Simulation summary

- SnZn$_2$Cu$_4$GeSe$_8$ [C2, No. 5]: HSEsol (remark: doubtful: it includes the strain energy of another functional's geometry) energy of mixing from Cu2ZnSnSe4 and Cu2ZnGeSe4 in the I-4 structure 3.897 meV/atom